crystal; symmetry; system; functional; remark; result
B2 CoGa; Pm-3m; -; DFT (r2SCAN); -; electronic density of states near the Fermi level (within about 0.4 eV) 0.587 states/eV per atom
TaHfSe; P4/nmm, No. 129; Mo atom occupying a Ta lattice site, 1 out of 8; r2SCAN+D3(BJ)-ATM; -; electronic density of states near the Fermi level (within about 0.4 eV) 0.493 states/eV per atom
Al2ZnW; I-4m2, No. 119; -; DFT (PBEsol); -; "electronic density of states near the Fermi level (within about 0.2 eV) 0.142 states/eV per atom; G_Hill 109.9 GPa; E_VRH 267.9 GPa; elastic stiffness coefficient c11 273.7 GPa; elastic stiffness coefficient c12 136.3 GPa; elastic stiffness coefficient c13 75.51 GPa"
KNa2P; Pmmn; (100) surface, 19.6 Å film; PET-OMat-S (machine-learned potential); -; specific surface energy 0.4 J/m²
TiHf2S6; -; two-dimensional crystal; hybrid DFT (HSE06); -; "calculated largest gap near EF 1.634 eV; calculated gap between the highest occupied and lowest unoccupied levels 1.634 eV"
ReMo3S7Te; Pm, No. 6; neutral S vacancy (site 2 of 7), relative to the pure elements, supercell of 24 atoms; vdW-DF-C09; doubtful: it includes the strain energy of another functional's geometry; formation enthalpy 3.9 eV
GaCuPdLa; R3m, No. 160; (11-20) facet, 8.7 Å thin film; WC; -; calculated energy gap 0.0 eV
GaRh5Y6; C2/m, No. 12; neutral Ga-on-Rh antisite (site 3 of 3), relative to the pure elements, supercell of 24 atoms; r2SCAN+D3(BJ); doubtful: it includes the strain energy of another functional's geometry; formation enthalpy 0.4 eV
Mn2Al5; R-3m; neutral Al vacancy (11-fold site), 28-atom cell; DFT (PBEsol); doubtful; "degree of spin polarisation around EF -9.41 %; total spin magnetic moment of the cell 0.985 Bohr magnetons; maximum spin magnetic moment on a single atom 0.243 Bohr magnetons"
Cd5ZnS5Se; P2, No. 3; -; Stillinger-Weber (force field); -; "G_Hill 37.69 GPa; E_VRH 94.10 GPa; maximum zone-centre vibrational frequency of the computational cell 416.0 1/cm; mixing enthalpy with respect to C222 Zn6S5Se and C222 Cd6S5Se 8.727 meV/atom; ν_VRH 0.248; polycrystalline longitudinal sound velocity 4.786 km s⁻¹"
Sn2Au3Pd2; C2/m, No. 12; -; DFT (LDA); -; electronic density of states near the Fermi level (within about 0.2 eV) 0.280 states/eV per atom
SnSb3Te6; Cm, No. 8; two-dimensional crystal, 1-layer; SOGGA; doubtful: it includes the strain energy of another functional's geometry; heat of formation -0.1 eV per atom